## dimerized (100) surface of Si0.5Ge0.5 with (2×1) periodicity and one hydrogen atom adsorbed on each dimer atom, O atom (in C5H11O2; bonded to C, and to Si of the surface) of reacted tBuCOOH (turned into C5H11O2 (with H from the slab, on Si)), surface coverage 0.82 nm⁻²
HSE06 ΔSCF on r2SCAN+rVV10 geometries results
remark: one random arrangement of the alloy; other products may be lower
O 1s core ionization energy (relative to the vacuum level of the surface with no adsorbate, calibrated using one experimental peak): 536.20 eV

## amorphous Ta2O5 with 4.7 OH per nm², reaction Mo(CO)6 → Mo(CO)5* + CO, 1.27 nm² cell, gas at 10 Pa
transition-state theory on optB88-vdW//r2SCAN+rVV10 results
remark: r2SCAN+rVV10 missed its lab check on sticking probabilities; one patch of a glass that a learned potential made; the slab has a lower form
Arrhenius E_a of the reaction from the adsorbed state at 250 °C: 1.24 eV
log10[k(250 °C)/s⁻¹] for the adsorbed precursor state reacting: 1.1
log10(k_rev/s⁻¹) at 250 °C: 7.0
log10 of the reaction probability per surface collision at 250 °C: -8.5